Computed values

crystal & space group & case & functional & remark & E_surf [J/m^2] \\
\hline
Mg4Zr13O30 & #1 & (113) surface & r²SCAN & - & 1.1 \\
Sr3Sn4S5 & R-3m & (01-18) surface & r2SCAN+rVV10 & - & 0.6 \\
CaLaAg2O4 & #123 & (102) surface & PBEsol & - & 0.3 \\
PbCdF6 & #148 & (01-15) surface & r²SCAN & perhaps lowered by a distortion & 0.4 \\
Tc3Ge & #194 & (11-20) surface & r²SCAN & - & 1.8 \\
Mg3B2 & #166 & (0001) surface & r2SCAN+rVV10 & - & 0.9 \\
InSn2Cl5 & #140 & (111) surface & r2SCAN+rVV10 & - & 0.2 \\
MgTe (magnesium telluride) & #166 & (01-12) surface & r2SCAN+rVV10 & - & 0.6 \\
HfO2 (hafnium(IV) oxide) & #12 & (001) surface & r²SCAN & - & 0.8 \\
AlNbO3 & #31 & (021) surface & r²SCAN & may be polar & 1.8 \\
HfZr2O & #52 & (011) surface & r²SCAN & - & 1.9 \\
Pb3Ta4O13 & #160 & (0001) surface & r²SCAN & - & 1.0 \\